First-principles data

At the hybrid DFT (HSE06) level, Cd2Ga3VZn in C2/m, monoclinic (remark: doubtful: the cell and its end members may not have kept one structure) shows a formation energy referenced to the R-3m phases of VZn3Ga3 and VCd3Ga3 of 10.05 meV/atom.